{"formula": "alpha-Al₂O₃", "sg": "R-3c", "case": "interstitial O neighboring Ga at the Al position, q = -1, S = 1/2, approximately C1 symmetry", "xc": "DD-PBE0 on HSE06 geometries", "remark": "this charge is never the stable one", "combined contribution of all aluminum atoms to the net spin magnetisation [electrons]": -0.03, "combined contribution of all gallium atoms to the net spin magnetisation [electrons]": 0.00, "combined contribution of all oxygen atoms to the net spin magnetisation [electrons]": 1.02}